Relaxed structures from a DFT study of the etch step (*O)SiF3 + Cl(g) → *O• + SiClF3(g) (Cl• breaking the last Si-O back bond, from the Si side; once the site has reacted with 2 HF) on amorphous SiO2 with 4.1 F per nm²

They can include metastable forms and reference structures, such as a clean host or a free molecule. Learned potentials proposed many of the starting structures, and made any amorphous part.

A slab (ClF8H8O54Si29, net moment 1 μB), relaxed in r2SCAN+rVV10 with the first 34 atoms held:
100
Lattice="12.0481 0 0 -0.1842 12.0409 0 0 0 25" pbc="T T F"
H 6.495 8.504 6
H 1.397 2.37 6.221
H 5.891 4.253 6.189
H 11.44 11.547 6.235
O 0.269 11.591 6.618
O 0.771 2.226 6.933
O 8.161 3.645 7.092
H 10.633 4.226 7.212
Si 6.606 3.958 7.436
Si 6.571 8.685 7.449
Si 0.771 0.764 7.654
O 7.192 10.182 7.744
H 2.94 4.14 7.884
Si 9.444 3.98 8.027
O 5.941 2.668 8.148
O 7.549 7.546 8.092
O 5.076 8.57 8.086
O 2.237 0.405 8.21
O 6.488 5.182 8.481
O 9.145 0.083 8.704
O 11.695 0.874 8.784
O 9.067 5.368 8.81
O 3.884 10.753 8.875
O 9.703 2.679 8.951
Si 7.654 6.183 8.968
Si 7.948 10.878 9.001
Si 3.326 0.06 9.347
Si 10.2 1.178 9.301
Si 4.285 9.267 9.312
O 8.806 9.659 9.647
O 2.968 8.441 9.835
O 6.863 11.426 10.101
O 5.329 9.28 10.562
O 2.308 11.819 10.685
Si 2.942 4.282 9.35
O 2.981 5.877 9.507
Si 5.336 2.517 9.639
O 4.483 1.146 9.656
O 4.301 3.695 10.005
O 1.691 3.614 10.17
O 7.343 6.487 10.521
Si 2.871 7.03 10.605
O 6.586 2.677 10.651
O 10.267 1.049 10.904
Si 9.276 9.532 11.197
O 1.462 6.784 11.378
O 10.831 9.886 11.379
O 4.165 7.058 11.588
Si 1.264 3.254 11.703
Si 7.159 11.55 11.708
O 11.704 3.097 11.789
O 9.005 8.053 11.771
O 9.042 3.157 11.869
Si 4.998 8.423 11.935
Si 10.369 2.212 12.036
Si 7.53 2.565 11.959
Si 7.692 7.13 11.954
Si 2.044 0.283 12.142
O 8.403 10.588 12.051
O 7.751 0.99 12.167
O 2.012 1.905 12.192
O 0.348 11.802 12.309
O 6.438 7.993 12.527
O 1.713 4.525 12.656
Si 11.651 10.419 12.66
Si 1.248 6.087 12.83
O 5.979 11.17 12.751
O 4.042 9.267 12.921
O 8.041 5.972 13.014
O 0.635 9.241 13.052
O 6.801 3.268 13.215
O 2.769 11.61 13.266
F 4.536 2.045 13.446
F 4.604 4.586 13.419
O 11.777 6.099 13.421
O 10.409 1.494 13.476
Si 5.358 3.302 13.911
O 2.048 7.076 13.854
O 10.665 10.847 13.88
Si 3.442 10.327 13.992
Si 1.308 8.467 14.318
Si 6.075 11.3 14.386
Si 10.637 0.289 14.516
Si 8.574 5.739 14.504
F 9.187 4.296 14.624
O 6.66 0.716 14.922
Si 11.322 6.619 14.908
O 9.721 6.807 14.901
O 2.379 9.507 14.923
F 7.155 10.25 14.891
O 4.628 10.868 14.938
Cl 1.932 3.519 15.049
H 7.599 0.844 15.142
F 11.932 0.627 15.348
O 0.071 7.992 15.268
O 9.334 0.24 15.484
F 5.478 3.368 15.461
F 7.381 5.85 15.511
H 8.931 11.417 15.848
F 11.678 5.548 15.998

A slab (ClF8H8O54Si29, net moment 1 μB), relaxed in r2SCAN+rVV10 with the first 34 atoms held:
100
Lattice="12.0481 0 0 -0.1842 12.0409 0 0 0 25" pbc="T T F"
H 6.495 8.504 6
H 1.397 2.37 6.221
H 5.891 4.253 6.189
H 11.44 11.547 6.235
O 0.269 11.591 6.618
O 0.771 2.226 6.933
O 8.161 3.645 7.092
H 10.633 4.226 7.212
Si 6.606 3.958 7.436
Si 6.571 8.685 7.449
Si 0.771 0.764 7.654
O 7.192 10.182 7.744
H 2.94 4.14 7.884
Si 9.444 3.98 8.027
O 5.941 2.668 8.148
O 7.549 7.546 8.092
O 5.076 8.57 8.086
O 2.237 0.405 8.21
O 6.488 5.182 8.481
O 9.145 0.083 8.704
O 11.695 0.874 8.784
O 9.067 5.368 8.81
O 3.884 10.753 8.875
O 9.703 2.679 8.951
Si 7.654 6.183 8.968
Si 7.948 10.878 9.001
Si 3.326 0.06 9.347
Si 10.2 1.178 9.301
Si 4.285 9.267 9.312
O 8.806 9.659 9.647
O 2.968 8.441 9.835
O 6.863 11.426 10.101
O 5.329 9.28 10.562
O 2.308 11.819 10.685
Si 2.943 4.273 9.352
O 2.976 5.869 9.506
Si 5.337 2.516 9.637
O 4.482 1.146 9.656
O 4.309 3.698 10.004
O 1.704 3.589 10.174
O 7.346 6.48 10.524
O 6.59 2.666 10.647
Si 2.872 7.027 10.597
O 10.263 1.044 10.904
Si 9.27 9.528 11.199
O 1.457 6.8 11.361
O 10.824 9.886 11.384
O 4.166 7.053 11.582
Si 1.267 3.254 11.714
Si 7.155 11.547 11.709
O 11.703 3.091 11.778
O 9.006 8.048 11.771
O 9.04 3.155 11.866
Si 4.999 8.416 11.933
Si 10.368 2.211 12.03
Si 7.531 2.558 11.956
Si 7.694 7.123 11.958
Si 2.042 0.277 12.144
O 8.392 10.578 12.054
O 7.756 0.984 12.17
O 2.002 1.899 12.223
O 0.348 11.79 12.311
O 6.439 7.985 12.526
O 1.69 4.522 12.659
Si 11.64 10.417 12.668
Si 1.233 6.07 12.792
O 5.969 11.178 12.751
O 4.042 9.256 12.922
O 8.049 5.972 13.024
O 0.611 9.23 13.072
O 6.793 3.259 13.207
O 2.767 11.597 13.265
F 4.596 4.586 13.356
O 11.761 6.125 13.375
O 10.408 1.499 13.474
F 4.504 2.064 13.504
O 2.045 7.075 13.817
Si 5.351 3.326 13.901
O 10.655 10.853 13.885
Si 3.44 10.315 13.992
Si 1.296 8.458 14.328
Si 6.065 11.309 14.387
Si 10.625 0.297 14.517
Si 8.562 5.722 14.519
F 9.135 4.263 14.639
O 6.636 0.73 14.924
Si 11.336 6.578 14.89
O 9.736 6.755 14.934
O 2.375 9.495 14.921
F 7.159 10.273 14.889
O 4.624 10.86 14.939
H 7.573 0.865 15.143
F 11.919 0.639 15.35
O 0.081 7.944 15.284
F 5.473 3.444 15.447
O 9.319 0.253 15.481
F 7.366 5.864 15.516
H 8.905 11.428 15.835
F 11.746 5.446 15.898
Cl 3.204 6.136 15.935

A slab (ClF8H8O54Si29, net moment 1 μB), relaxed in r2SCAN+rVV10 with the first 34 atoms held:
100
Lattice="12.0481 0 0 -0.1842 12.0409 0 0 0 25" pbc="T T F"
H 6.495 8.504 6
H 1.397 2.37 6.221
H 5.891 4.253 6.189
H 11.44 11.547 6.235
O 0.269 11.591 6.618
O 0.771 2.226 6.933
O 8.161 3.645 7.092
H 10.633 4.226 7.212
Si 6.606 3.958 7.436
Si 6.571 8.685 7.449
Si 0.771 0.764 7.654
O 7.192 10.182 7.744
H 2.94 4.14 7.884
Si 9.444 3.98 8.027
O 5.941 2.668 8.148
O 7.549 7.546 8.092
O 5.076 8.57 8.086
O 2.237 0.405 8.21
O 6.488 5.182 8.481
O 9.145 0.083 8.704
O 11.695 0.874 8.784
O 9.067 5.368 8.81
O 3.884 10.753 8.875
O 9.703 2.679 8.951
Si 7.654 6.183 8.968
Si 7.948 10.878 9.001
Si 3.326 0.06 9.347
Si 10.2 1.178 9.301
Si 4.285 9.267 9.312
O 8.806 9.659 9.647
O 2.968 8.441 9.835
O 6.863 11.426 10.101
O 5.329 9.28 10.562
O 2.308 11.819 10.685
Si 2.944 4.281 9.35
O 2.984 5.876 9.506
Si 5.337 2.516 9.638
O 4.483 1.146 9.656
O 4.303 3.695 10.005
O 1.693 3.614 10.171
O 7.342 6.487 10.521
O 6.59 2.674 10.648
Si 2.872 7.029 10.604
O 10.267 1.049 10.905
Si 9.274 9.531 11.198
O 1.463 6.783 11.377
O 10.829 9.887 11.381
O 4.166 7.058 11.588
Si 1.265 3.254 11.703
Si 7.158 11.55 11.709
O 11.705 3.098 11.786
O 9.005 8.052 11.77
O 9.042 3.157 11.871
Si 4.998 8.423 11.935
Si 10.37 2.212 12.036
Si 7.531 2.564 11.959
Si 7.691 7.129 11.954
Si 2.044 0.282 12.142
O 8.4 10.585 12.052
O 7.753 0.989 12.168
O 2.011 1.904 12.193
O 0.348 11.801 12.309
O 6.438 7.994 12.527
O 1.715 4.523 12.657
Si 11.65 10.42 12.662
Si 1.249 6.085 12.828
O 5.976 11.174 12.751
O 4.04 9.266 12.92
O 8.037 5.972 13.015
O 0.632 9.24 13.054
O 6.797 3.267 13.21
O 2.768 11.609 13.267
F 4.601 4.587 13.41
O 11.777 6.096 13.417
O 10.414 1.496 13.477
F 4.532 2.046 13.45
Si 5.354 3.304 13.908
O 2.048 7.076 13.851
O 10.665 10.849 13.881
Si 3.44 10.325 13.992
Si 1.306 8.464 14.318
Si 6.069 11.307 14.386
Si 10.629 0.29 14.518
Si 8.557 5.751 14.512
F 9.139 4.298 14.654
O 6.644 0.727 14.92
Si 11.321 6.613 14.905
O 9.721 6.804 14.898
O 2.378 9.504 14.922
F 7.158 10.267 14.894
O 4.626 10.865 14.938
H 7.582 0.861 15.141
Cl 1.956 3.518 15.064
O 0.072 7.983 15.269
F 11.913 0.63 15.365
O 9.316 0.234 15.473
F 5.481 3.38 15.457
F 7.362 5.901 15.511
H 8.887 11.4 15.792
F 11.673 5.537 15.99
